At the r²SCAN+D3(BJ) level, a nanosheet of VSe2H in R3m (2 layers) shows a cleavage energy of 0.49 J/m2.